First-principles data

Crystal & Symmetry & Case & Theory & Remark & Result \\
\hline
copper & Fm-3m & cleavage along a (111) plane doped with Be at Cu sites, 1 Be per 4 primitive in-plane unit cells (planar density 4.52 × 10¹⁴ cm⁻²), electrically neutral cell, fracture plane between layers initially 2.06 Å apart & r²SCAN & this method missed its lab check & change in relaxed work of separation per Be atom (bulk-to-surface segregation energy, negative if embrittling) 0.11 eV; relative change in relaxed W_sep vs. the pure crystal 2.4 % \\
Ru & P63/mmc & cleavage through a sheet of Be on Ru sites in the (0001) plane, 3.95 Be per nm² or 1 per 4 primitive cells of the plane, neutral cell, cut between atomic planes 2.13 Å apart & r2SCAN+rVV10 on r2SCAN geometries & the same calculation in r2SCAN missed its lab check & change in relaxed work of separation per Be atom (bulk-to-surface segregation energy, negative if embrittling) -0.87 eV; relative change in relaxed W_sep vs. the pure crystal -8.5 % \\
aluminum nitride & P6_3mc & cleavage along a (10-10) plane doped with Be at Al sites, B4 structure, planar density of beryllium atoms 1.62/nm², equivalent to 1 in 4 primitive cells of the plane, zero net cell charge, atomic layers 1.79 Å apart at the cleavage plane, each half ending in Al and N & r2SCAN+rVV10 on r2SCAN geometries & not checked against measurements; may depend on the slab's thickness & change in relaxed work of separation per Be atom (bulk-to-surface segregation energy, negative if embrittling) -2.05 eV; relative change in relaxed W_sep vs. the pure crystal -10.2 %; relaxed work of separation W_sep (both surfaces combined) 4.71 J m-2 \\
rhodium & Fm-3m & cleavage along a (111) plane doped with Be at Rh sites, 1 Be per 4 primitive in-plane unit cells (planar density 4.0 × 10¹⁴ cm⁻²), electrically neutral cell, fracture plane between layers initially 2.19 Å apart & r²SCAN & this method missed its lab check & change in relaxed work of separation per Be atom (bulk-to-surface segregation energy, negative if embrittling) -0.08 eV; relative change in relaxed W_sep vs. the pure crystal -1.1 % \\